- Ga4Al2P5As (space group Cm): PBEsol hole mass (harmonic mean over directions) 0.289 m_e
- orthorhombic PtCoFe2 (space group Amm2), uniaxial strain ε = +1.5% along [001]: r2SCAN density of states within about 0.4 eV of the Fermi level 0.747 states/eV per atom, spin polarisation near the Fermi level -66.58 %, largest spin moment on one atom 3.186 μB
- orthorhombic Cu2LiF5 (space group Cmcm), uniaxial strain ε = +2.4% along [001]: r2SCAN largest spin moment on one atom 0.785 μB
- orthorhombic GeAs2S2Te2 (space group Imm2), under an applied pressure of 1 GPa: LDA volume 23.0 Å³ per atom
- Zn2Ge2N3Cl3 (space group R3): r2SCAN formation energy -0.38 eV per atom
- trigonal TaTi (space group P-3m1): r2SCAN volume 17.9 Å³ per atom
- BaSrTi2O6 (space group Amm2), -0.5% biaxial strain in the (010) plane: PBE calculated band gap 2.06 eV [experiment: Ba0.5Sr0.5TiO3 (alloy, Pm-3m): optical gap = 3.96 eV (film)]
- trigonal Al2Zr4CO (space group P-31m): PBEsol formation energy -1.15 eV per atom
- monoclinic BiMgSbSe4 (space group C2/m): MACE-MPA-0+D3(BJ) (machine-learned potential) (remark: without LO-TO splitting) highest zone-center phonon frequency 271 cm⁻¹
- zirconium disulfide, 2D sheet: PBEsol lowest optical phonon at the zone centre (negative if imaginary) 158.1 cm⁻¹
- monoclinic Pt3NiGeSi3 (space group Pm): r2SCAN density of states within about 0.2 eV of the Fermi level 0.287 states/eV per atom
- monoclinic HfGeSi2O8 (space group C2): SevenNet-l3i5+D3(BJ) (machine-learned potential) formation energy -2.61 eV per atom